DFT results

1. reaction Sc(MeCp)3* → Sc(MeCp)2* + (MeCp)* on Al/Sc-terminated Al3Sc(111) precovered with 10.3 Sc per nm², surface cell area 2.03 nm²: optB88-vdW//rev-vdW-DF2 (remark: the same calculation in rev-vdW-DF2 missed its lab check on clean surfaces' barriers; a lower path, on which other bonds change too, may exist; no saddle, as the path falls straight to the products; a reactant or product has no intact minimum) maximum energy along the proposed reaction path, relative to the gas-phase reactant -4.13 eV
2. zb-Al0.67Sc0.33N:Zn,Ti with Zn on 8.33% and Ti on 8.33% of cation sites, zero stress, one Al24Sc16Ti4Zn4N48 special quasirandom structure (SQS): DFT-PBEsol (remark: not checked against measurements) unit-cell parameter a 4.564 Å